| Compound | Space group | Theory | Lowest q = 0 optical phonon frequency ν_opt (minus sign if imaginary) [cm-1] |
|---|---|---|---|
| SrRuNiO6 | P312, #149 | GGA-PBEsol | 119.0 |
| CrMn2C | Cmcm, #63 | r²SCAN | 161.4 |
| Pb4SnS3Se2 | Imm2, #44 | GGA-PBEsol | -81.50 |
| RhGaO4 | I41md, #109 | GGA-PBEsol | 125.7 |
| LaYGe3 | Cmcm, #63 | PET-MAD-S 1.6 (machine-learned potential) | -36.28 |
| TiTaW2 | F-43m, #216 | GGA-PBEsol | 148.1 |
| YRhPdIn | F-43m, #216 | GGA-PBEsol | 101.9 |
| CaTaNO2 | I4/mcm | MACE-MPA-0 (machine-learned potential) | -205.9 |
| FePt3Ni3 | R3m, #160 | EAM (force field) | 34.57 |
| WRh3 | Pmmn, #59 | SevenNet-l3i5 (machine-learned potential) | 57.19 |
| Ta10Ge7 | P-31m | GGA-PBEsol | 79.38 |
| Sr3PdCu | P21/m, #11 | GGA-PBEsol | 28.37 |